When MgPd2Be in P4/mmm is calculated with r²SCAN, the resistivity at 300 K of a square wire 8 nm wide in r2SCAN is 13.7 μΩ cm.
We ran r²SCAN on rhombohedral perovskite lanthanum gallium oxide (temperature: 300) and found that its share of the heat-carrying phonons' scattering that is by four-phonon collisions at 300 K by the Boltzmann equation in r2SCAN is 17 % and its free path beyond which half of the heat is carried at 300 K by the Boltzmann equation in r2SCAN is 2.9 nm.
When Hf$_2$B$_3$Cl in P$\bar{3}$m1 is calculated with r²SCAN, the volume is 12.7 Å³ per atom.
When RbOsReO8 in I-4 is calculated with r²SCAN, the energy of formation is -1.55 eV per atom.
We ran r2SCAN+rVV10 on ordered BiTa$_{0.5}$Nb$_{0.5}$O$_4$ in C2 and found that its energy of formation is -2.39 eV per atom.
In the lab, FeSe2 (Pa-3) shows a density of 7.34 g/cm³ (dzharkenite, pyrite type, from X-ray cell). When pyrite-type iron diselenide is calculated with r2SCAN+rVV10, the density is 7.48 g/cm³, the energy above competing phases is 26 meV/atom and the cohesive energy is 3.76 eV/atom.
When ScKCs$_2$F$_6$ in Fm$\bar{3}$m is calculated with r²SCAN, the electronic permittivity is 2.22, the lowest optical vibration is 47 cm⁻¹ and the top vibration frequency is 531 cm⁻¹.
We ran r2SCAN+rVV10 on TaTl$_3$O$_4$ in P6$_3$ and found that its volume is 20.4 Å³ per atom.